Simulation summary

Formula & Case & Theory & Trapping energy [eV] & Level above valence band [eV] & Distortion energy [eV] \\
\hline
scheelite-type potassium pertechnetate & self-trapped hole (STH) & r²SCAN & 0.72 & 2.02 & 1.30 \\